Simulation summary

RPA@r²SCAN gives SnCSi6 (space group Pmm2, No. 25) a ΔE_mix vs. Pmmn SnSi3 and Pmmn CSi3 of 142.6 meV/atom.